Calculated properties

- NaUO₂(AsO₄) (P1̄, #2): r2SCAN average volume per atom 16.0 A^3/atom